Calculated properties

- gaseous SeMe(OSiMe3), name: methyl(trimethylsiloxo)selenium: G0W0@ωB97X-D3(BJ)//ωB97X-D3(BJ) (remark: not checked against measurements) vertical ionization energy from occupied level 13 (counted from the HOMO, degenerate levels as one) 20.4 eV, vertical ionization energy from occupied level 14 (counted from the HOMO, degenerate levels as one) 22.1 eV, vertical ionization energy from occupied level 15 (counted from the HOMO, degenerate levels as one) 22.9 eV, vertical ionization energy from occupied level 16 (counted from the HOMO, degenerate levels as one) 23.9 eV, vertical ionization energy from occupied level 17 (counted from the HOMO, degenerate levels as one) 30.1 eV
- gaseous SiH3(StBu), name: (tert-butanethiolato)silane: G0W0@ωB97X-D3(BJ)//ωB97X-D3(BJ) (remark: not checked against measurements) vertical ionization energy from occupied level 13 (counted from the HOMO, degenerate levels as one) 21.9 eV, vertical ionization energy from occupied level 14 (counted from the HOMO, degenerate levels as one) 22.6 eV, vertical ionization energy from occupied level 15 (counted from the HOMO, degenerate levels as one) 26.0 eV
- gaseous chd, name: 1,3-cyclohexadiene: G0W0@ωB97X-D3(BJ)//ωB97X-D3(BJ) (remark: not checked against measurements) vertical ionization energy from occupied level 13 (counted from the HOMO, degenerate levels as one) 20.3 eV, vertical ionization energy from occupied level 14 (counted from the HOMO, degenerate levels as one) 23.6 eV, vertical ionization energy from occupied level 15 (counted from the HOMO, degenerate levels as one) 26.2 eV
- gaseous GaMe(NiPr2), name: (diisopropylamido)(methyl)gallium: G0W0@ωB97X-D3(BJ)//ωB97X-D3(BJ) (remark: not checked against measurements) vertical ionization energy from occupied level 13 (counted from the HOMO, degenerate levels as one) 15.4 eV, vertical ionization energy from occupied level 14 (counted from the HOMO, degenerate levels as one) 16.4 eV, vertical ionization energy from occupied level 15 (counted from the HOMO, degenerate levels as one) 18.0 eV, vertical ionization energy from occupied level 16 (counted from the HOMO, degenerate levels as one) 19.7 eV, vertical ionization energy from occupied level 17 (counted from the HOMO, degenerate levels as one) 21.9 eV, vertical ionization energy from occupied level 18 (counted from the HOMO, degenerate levels as one) 22.1 eV
- gaseous CoCp(N2), name: (cyclopentadienyl)(dinitrogen)cobalt: G0W0@ωB97X-D3(BJ)//ωB97X-D3(BJ) (remark: not checked against measurements) vertical ionization energy from occupied level 13 (counted from the HOMO, degenerate levels as one) 13.4 eV, vertical ionization energy from occupied level 14 (counted from the HOMO, degenerate levels as one) 13.6 eV, vertical ionization energy from occupied level 15 (counted from the HOMO, degenerate levels as one) 16.0 eV, vertical ionization energy from occupied level 16 (counted from the HOMO, degenerate levels as one) 16.6 eV, vertical ionization energy from occupied level 17 (counted from the HOMO, degenerate levels as one) 17.2 eV, vertical ionization energy from occupied level 18 (counted from the HOMO, degenerate levels as one) 17.7 eV
- gaseous WO2Br2, name: dibromodioxotungsten: G0W0@ωB97X-D3(BJ)//ωB97X-D3(BJ) (remark: not checked against measurements) vertical ionization energy from occupied level 13 (counted from the HOMO, degenerate levels as one) 24.8 eV, vertical ionization energy from occupied level 14 (counted from the HOMO, degenerate levels as one) 28.9 eV
- gaseous WF2Cl, name: chlorodifluorotungsten: G0W0@ωB97X-D3(BJ)//ωB97X-D3(BJ) (remark: not checked against measurements) vertical ionization energy from occupied level 13 (counted from the HOMO, degenerate levels as one) 36.4 eV
- gaseous In(NEtMe)2, name: bis(ethylmethylamido)indium: G0W0@ωB97X-D3(BJ)//ωB97X-D3(BJ) (remark: not checked against measurements) vertical ionization energy from occupied level 13 (counted from the HOMO, degenerate levels as one) 15.2 eV, vertical ionization energy from occupied level 14 (counted from the HOMO, degenerate levels as one) 15.4 eV, vertical ionization energy from occupied level 15 (counted from the HOMO, degenerate levels as one) 15.7 eV, vertical ionization energy from occupied level 16 (counted from the HOMO, degenerate levels as one) 18.9 eV, vertical ionization energy from occupied level 17 (counted from the HOMO, degenerate levels as one) 19.1 eV, vertical ionization energy from occupied level 18 (counted from the HOMO, degenerate levels as one) 21.0 eV